Within r²SCAN, NiPdCu$_6$ (P4/mmm) (remark: metallic, and in good metals electrons carry most of the heat) is found to have a ratio of bulk to shear moduli (K/G) of 3.20, a longitudinal wave speed c$_L$ of 5.05 km s⁻¹, a transverse sound velocity of 2.37 km s⁻¹, an average sound velocity of 2.67 km s⁻¹, a Debye characteristic temperature of 349 K and a minimal lattice thermal conductivity (k$_{min}$) of 1.1 W/m-K. TiZn (Pmma) was studied in r²SCAN, where its d ln M/d ln V equals 0.71 and its bulk modulus (K) equals 113 GPa. Within r²SCAN, LaNiPdAl$_5$ (Imm2) is found to have an electronic DOS at the Fermi energy of 0.30 per eV per atom. YNiAu (C2/m) was studied in r²SCAN, where its C44 equals 34.3 GPa, its C55 equals 42.5 GPa, its C66 equals 42.7 GPa, its C15 equals 4.5 GPa, its C25 equals 15.1 GPa and its C35 equals 2.6 GPa.